Computed values

Within HSEsol, the Nb_Zr-Y_Zr associate in monoclinic ZrO2 (lowest-energy configuration for each charge state) (remark: not checked against measurements) is found to have a charge-state +1 relaxation volume, Fermi level pinned to the valence band edge of 0.8 Å³ and a relaxation volume at charge +1, Fermi level at the bottom of the conduction band of 1.8 Å³.
Within dielectric-dependent range-separated hybrid r2SCAN, Ga_ad on free-standing ML 2H-MoTe2 (remark: such values missed their lab check) is found to have a (+/0) level relative to the valence band maximum of 1.19 eV, a (+/0) level's depth below the conduction band minimum of 0.71 eV and an ε(+1/0) vs. vacuum of -4.21 eV.
Ga–As bond cleavage in GaCl2(H2O)-AsH2 (a cluster model of GaAs) by HBr in aqueous solution (explicit solvation by 3 extra waters, 1 molar etchant in preassociated form, bond from metal to entering group formed first) was studied in ωB97M-V/C-PCM//B3LYP-D4 (remark: this method missed its lab check; the change with temperature is unreliable; the metal has fewer neighbors than in many solids, so may react far more easily than its film; the metal may hold too few waters; ωB97M-V's barriers on metals are below measured ones), where its base-10 logarithm of the per-bond Eyring rate in s⁻¹ at 80 °C and a pre-associated etchant concentration of 1 mol L⁻¹ equals 4.7.
A Mo atom (in F4Mo; bonded to 4 F, and to 2 O of the surface) of reacted MoF6 (split into F4Mo (on Hf and O) and 2 × F (on Hf)) on bare m-HfO2(001) surface (coverage = 0.95/nm2) was studied in r2SCAN on r2SCAN+rVV10 geometries (remark: the surface is metastable, as it has a lower form; other products may be lower), where its Mo Bader charge (ground state) equals 2.97 e.
the elementary step CH3CHCH2* → CH2CHCH2* + H* on CO-covered Ir(211) with 7.3 preadsorbed CO per nm² (simulation cell of 1.09 nm² in the surface plane) was studied in harmonic transition-state theory on RPBE//rev-vdW-DF2 (remark: the layer rearranges into a higher form than its reference, and a lower one may exist; the layer rearranges into a lower form than its reference; the layer has a lower arrangement that the search missed; the barrier may be too high, as the path starts above the reactants' lowest state), where its base-10 logarithm of the per-site reverse rate constant in s⁻¹ at 300 °C and unit coverages equals 7.6.
fluorine substituting for oxygen in amorphous indium gallium oxide with In:Ga = 1:5 (on a threefold-coordinated O site with Ga (1.84, 1.87 Å) and In (2.09 Å) neighbors in the pristine host) was studied in HSE06 (remark: a learned potential made the glass; not checked against measurements; one site in one model; one of its charges may have a lower form; includes a lasting rearrangement of the glass), where its (+/-) level's depth below the conduction band minimum equals -0.58 eV.
the fourth transition state in the aqueous cleavage of the Si-N bond of Si(NH2)2(OH)-NHSiH3 (a cluster model of silicon nitride) by acid hydrolysis with H3O⁺ (6 further explicit waters, etchant at 1 mol/L, associative path; at this point: 2 H transfers) was studied in B3LYP-D4/C-PCM, where its Si–N_LG distance (LG: leaving group) equals 1.735 Å and its modulus of the imaginary frequency ω_i equals 662 1/cm.
Within r2SCAN+rVV10, a single Co adatom on the Cu(111) surface whose outermost layer is one-quarter Ru (remark: this method missed its lab check on metal adatoms; the slab's magnetism may be an artefact; the added element's arrangement is assumed) is found to have an energy of adsorption from the free atom (negative for stable adsorption) of -3.521 eV.
Within r2SCAN + transition-state theory, interstitial Cl in amorphous In-Ga-Zn oxide (In:Ga:Zn = 2:1:2) (mean over sites) (remark: a learned potential made the glass; not checked against measurements; a lower hop is often missed; one hop doesn't show how mobile it is) is found to have a decimal logarithm of the per-second rate for Cl hopping to another site over the lowest barrier, charge -1, at 100 °C of -4.8, a decimal logarithm of the per-second rate for Cl hopping to another site over the lowest barrier, charge -1, at 250 °C of 0.3 and a decimal logarithm of the per-second rate for Cl hopping to another site over the lowest barrier, charge -1, at 400 °C of 3.1.
An O_F center in fluorite CaF2 (charge -1, Td symmetry, local vibrational mode: the only one, 3-fold degenerate) was studied in PBEsol at r2SCAN's lattice, where its ω_harm equals 471 1/cm.
Within r²SCAN, an In atom (bonded to 6 O; 3.66 Å from the defect) at an O vacancy (charge 0; the missing O was bonded to 2 In and 2 Zn; nearest metals In at 1.7 Å, In at 2.0 Å, Zn at 2.1 Å, Zn at 2.5 Å and In at 3.6 Å) in amorphous oxide of In and Zn in the atomic ratio 1:1 (remark: not checked against measurements; a learned potential made the glass; with the core hole its sign may differ) is found to have an initial-state contribution to the In 1s binding energy shift from the average over In atoms in the defect-free film of -0.05 eV and an initial-state In 1s core-level binding energy shift relative to the same atom in the defect-free structure of -0.02 eV.
SiH3Cl adsorbed on Si-terminated MnP-type RhSi(011) (axes b < a < c) precovered with 4.4 CH2CHCH2 per nm² (simulation cell of 1.58 nm² in the surface plane) was studied in r2SCAN+rVV10//rev-vdW-DF2 (remark: the same calculation in rev-vdW-DF2 missed its lab check on clean surfaces; an adsorbed state may be short-lived; it binds differently on the clean surface), where its weakening of adsorption relative to the clean surface (positive if weaker) equals 0.34 eV.